DFT results

| compound | symmetry | system | experimental value | functional | result |
|---|---|---|---|---|---|
| Ba3Ta2TiO9 | P-3m1, #164 | neutral Ta vacancy, cell size N_atoms = 45 | - | DFT (LDA) | density of states within about 0.4 eV of the Fermi level 0.145 states/eV per atom |
| La2Cu2GeSn | P-6m2, #187 | As-on-Ge substitution, 1 out of 4 | - | DFT-r2SCAN | density of states within about 0.4 eV of the Fermi level 0.557 states/eV per atom |
| Pd2Ge | P31m, #157 | - | - | HSE12 | density of states within about 0.4 eV of the Fermi level 0.183 states/eV per atom |
| D03 triiron aluminide | - | - | ordered moment 2.18 μB (DO3, for Fe, 300 K, Fe_II site, spin moment, corrected to perfect atomic order) | MS-PBEl | density of states within about 0.4 eV of the Fermi level 0.896 states/eV per atom; spin polarisation near the Fermi level -50.62 %; largest spin moment on one atom 2.396 μB |
| ZrCuGa | P-6m2, #187 | - | - | r2SCAN+SOC | density of states within about 0.4 eV of the Fermi level 0.397 states/eV per atom |
| Nb3WSi2C6 | P3m1, #156 | Al-on-Si substitution (site 1 of 2), 1 out of 6 | - | HSEsol | density of states within about 0.4 eV of the Fermi level 0.301 states/eV per atom |
| HfTi4NbN6 | Pm, #6 | neutral N vacancy (next to 1 Hf and 5 Ti), cell size N_atoms = 24 | - | r2SCAN+SOC | density of states within about 0.4 eV of the Fermi level 0.393 states/eV per atom |
| Al5Ge | Cmmm, #65 | neutral Ge vacancy, cell size N_atoms = 36 | - | r2SCAN+SOC | density of states within about 0.4 eV of the Fermi level 0.393 states/eV per atom |
| Ca3Cu4Ga4 | I-43m, #217 | Zn-on-Cu substitution, 1 out of 16 | - | DFT-r2SCAN | density of states within about 0.4 eV of the Fermi level 0.407 states/eV per atom |
| cupric oxide | P42/mmc, #131 | Si-on-O substitution, 1 out of 16 | - | r2SCAN+rVV10 | density of states within about 0.4 eV of the Fermi level 0.506 states/eV per atom |
| V3P | I-4, #82 | - | - | DFT-PBEsol | density of states within about 0.4 eV of the Fermi level 0.878 states/eV per atom |
| A15 Ta3Au | - | Bi-on-Ta substitution, 1 out of 24 | - | DFT-PBEsol | density of states within about 0.4 eV of the Fermi level 0.973 states/eV per atom |
| Pt4Ni4Ge5Si3 | Cm, #8 | neutral Pt antisite on the Ge site (site 1 of 4), cell size N_atoms = 32 | - | DFT-PBEsol | density of states within about 0.4 eV of the Fermi level 0.351 states/eV per atom |
| MgY3Pd2CuAl2 | Amm2, #38 | neutral Cu antisite on the Pd site, cell size N_atoms = 36 | - | BLYP | density of states within about 0.4 eV of the Fermi level 0.650 states/eV per atom |
| AgCuPS4 | I-4, #82 | - | - | DFT-r2SCAN | density of states within about 0.4 eV of the Fermi level 0.554 states/eV per atom |
| rutile ruthenium dioxide | - | Co-on-Ru substitution, with 25% cobalt | - | DFT (LDA) | density of states within about 0.4 eV of the Fermi level 0.594 states/eV per atom |
| Ta4Al5 | I4/mmm, #139 | - | - | DFT-HSE06 | density of states within about 0.4 eV of the Fermi level 0.310 states/eV per atom |
| Rh2Ni5Al7 | P2/m, #10 | neutral Al vacancy (site 1 of 4), cell size N_atoms = 28 | - | r2SCAN+rVV10 | density of states within about 0.4 eV of the Fermi level 0.468 states/eV per atom |
| LaRh6Sn4 | P-6m2 | - | - | rev-vdW-DF2 | density of states within about 0.4 eV of the Fermi level 0.498 states/eV per atom |
| In3N2As | Cm, #8 | - | - | rMS-RPBEl | density of states within about 0.4 eV of the Fermi level 0.075 states/eV per atom |
| V2Fe3Si | P63/mmc, #194 | - | - | DFT (LDA) | density of states within about 0.4 eV of the Fermi level 1.319 states/eV per atom; spin polarisation near the Fermi level -4.01 %; largest spin moment on one atom 1.329 μB |
| PdNiZn5 | P4/mmm, #123 | Pt-on-Ni substitution, 1 out of 4 | - | DFT-HSE06 | density of states within about 0.4 eV of the Fermi level 0.263 states/eV per atom |
| ZrMoAl6 | P4/mmm, #123 | neutral interstitial O atom, cell size N_atoms = 32 | - | DFT-PBEsol | density of states within about 0.4 eV of the Fermi level 0.392 states/eV per atom |
| Cu11Ga3 | Pm | - | - | DFT-HSE06 | density of states within about 0.4 eV of the Fermi level 0.234 states/eV per atom |
| ScHfZr6 | Amm2, #38 | Ti-on-Hf substitution, 1 out of 4 | - | v2-sregTM | density of states within about 0.4 eV of the Fermi level 0.996 states/eV per atom |
| Ti5In6 | Immm, #71 | - | - | DFT-r2SCAN | density of states within about 0.4 eV of the Fermi level 0.749 states/eV per atom |
| Mg9AgIn2 | P4/mmm, #123 | Sn-on-In substitution, 1 out of 8 | - | DFT-r2SCAN | density of states within about 0.4 eV of the Fermi level 0.376 states/eV per atom |
| Sn2Ge7C3 | Cm | - | - | DFT (LDA) | density of states within about 0.4 eV of the Fermi level 0.069 states/eV per atom |
| Ta3NbV2C3 | Cm, #8 | - | - | DFT-PBEsol | density of states within about 0.4 eV of the Fermi level 0.445 states/eV per atom |
| AgCu8In3 | P3m1, #156 | Sn-on-In substitution (next to 3 Ag, 12 Cu and 1 In), 1 out of 9 | - | DFT-HSE06 | density of states within about 0.4 eV of the Fermi level 0.230 states/eV per atom |
| Sc2Zn2Sn | P4/mbm | neutral Sc-on-Zn antisite, 30-atom cell | - | HSE12s | density of states within about 0.4 eV of the Fermi level 0.400 states/eV per atom |
| Mg2LaCo9 | C2/m, #12 | neutral Mg vacancy, cell size N_atoms = 36 | - | DFT-r2SCAN | density of states within about 0.4 eV of the Fermi level 0.844 states/eV per atom; spin polarisation near the Fermi level -63.79 %; net spin moment of the cell 42.64 μB; largest spin moment on one atom 1.884 μB |